the gas-phase ion-pair formation e⁻ + ZnEt(NH2) → ZnEt⁺ + NH2⁻ + e⁻ was studied in CCSD(T)//ωB97X-D3(BJ) (remark: not checked against measurements), where its thermodynamic energy threshold E$_{thr}$ at 0 K equals 9.93 eV.

Within B2GP-PLYP-D3(BJ)//ωB97X-D3(BJ), the gas-phase ion-pair formation e⁻ + GaCl(NMe3) → Ga(NMe3)⁺ + Cl⁻ + e⁻ (remark: not checked against measurements) is found to have a thermodynamic energy threshold E$_{thr}$ at 0 K of 5.95 eV.

Within PBE0-D3(BJ)//ωB97X-D3(BJ), the gas-phase dissociative electron attachment e⁻ + tBu-dad → (CH3)3CNCHCNC(CH3)3⁻ + H (parent molecule: 1,4-di-tert-butyl-1,4-diazabutadiene) (remark: not checked against measurements) is found to have a thermodynamic energy threshold E$_{thr}$ at 0 K of 2.87 eV.

Within ωB97M-V//ωB97X-D3(BJ), the gas-phase dissociative electron attachment e⁻ + GeHMe2Cl → GeHMeCl + CH3⁻ (remark: not checked against measurements) is found to have a thermodynamic energy threshold E$_{thr}$ at 0 K of 3.34 eV.